Calculated properties

We ran r2SCAN, from the optical spectrum on AgAu2 (I4/mmm, tetragonal) (wavelength: 633, thickness: 10) and found that its Drude plasma energy ħω_p is 8.63 eV.
Experiment gives O8Pb3V2 (P21/c) a formation enthalpy of -2374 kJ/mol (298 K). When O8Pb3V2 (C2/c, monoclinic) is calculated with DFT (r2SCAN), the formation energy per atom is -2.07 eV/atom.
We ran r2SCAN+rVV10 with independent particles and HSE06's gap, where absorption reaches 1 per μm on P5S3Zn (P-1, triclinic) (gap: HSE06, wavelength: 589, thickness: 500) (remark: by direct transitions alone, 0.04 eV above the indirect gap) and found that its photon energy at which the absorption coefficient reaches 1 μm⁻¹ is 1.51 eV.
When RbB2F7 (C2) is calculated with r2SCAN+rVV10, the V/N is 13.4 Å³ per atom.
We ran hybrid DFT (HSE06) on B2KO6Sb (R-3, rhombohedral) and found that its computed Eg^dir is 6.05 eV and its computed SOC-corrected band gap is 5.49 eV.
We ran DFT (r2SCAN) on PPt2SiSr2 (P-6m2, hexagonal) (wavelength: 633, thickness: 10) and found that its lowest plasma energy ħω_p over all polarisations is 0.60 eV, its reflectance at 633 nm is 60 %, its −ε1/ε2 at 633 nm is 0.95, its L* colour parameter is 81, its CIELAB red–green component is 0.00 and its b* (yellowness/blueness) is 4.
When Ca3ZrN4 (I4/mmm) is calculated with r2SCAN+rVV10, the volumetric mass density is 3.94 g/cm³, the energy relative to competing phases is 242 meV per atom, the energy of cohesion is 5.11 eV/atom and the density of states at the Fermi energy is 0.43 per eV per atom.
When Cd2NI (Pnma) is calculated with the learned potential PET-MAD, at its own relaxed structure and not DFT's, the mean atomic volume of the MLFF-optimized structure is 25.38 Å³ per atom, the MLIP formation energy (MLIP-relaxed structures) is -0.116 eV/atom and the MLIP energy above competing phases (MLIP-relaxed structures) is 161 meV per atom.
We ran r2SCAN+D4 on LiN3Ti2 (P-3m1, trigonal) and found that its volumetric mass density is 4.21 g/cm³.
We ran r2SCAN+rVV10 on Li2MgO2 (P-3m1, trigonal) and found that its magnetization M is 0.00 μ_B/atom.
When O4SiTi (I-4, tetragonal) is calculated with hybrid DFT (HSE06), the computed band-gap energy is 5.94 eV.
We ran DFT (r2SCAN) on MoNi6Ti (P-6m2, hexagonal) and found that its volumetric mass density is 8.96 g/cm³, its energy of cohesion is 5.01 eV/atom and its density of states at the Fermi energy is 0.517 per eV per atom.
When AsRh4 (Cmmm, orthorhombic) (compare: mixture) is calculated with PBEsol against the same mixture, the formation energy with respect to competing phases (PBEsol) is 195 meV per atom.
When monoclinic NaS2Sb (C2/c, monoclinic) is calculated with DFT (r2SCAN), the clamped-ion dielectric permittivity ε(∞) is 6.87, the min ω_opt(Γ) is 57 cm⁻¹, the top of the phonon spectrum at Γ with the LO–TO correction applied is 341 cm⁻¹ and the mean polar phonon frequency is 100 cm⁻¹.
When BaBr4InK (I212121, orthorhombic) is calculated with G₀W₀@r2SCAN (with r2SCAN's spin-orbit coupling added), the computed direct bandgap Eg,dir (G0W0 with SOC) is 5.39 eV and the computed G0W0+SOC direct–fundamental gap difference is 0.19 eV.
We ran r2SCAN, for the best-conducting or the mean polarisation on Mg3Hg2 (P4/mbm) and found that its energy of the first plasmon for the polarisation of highest conductivity or averaged over polarisations is 9.50 eV.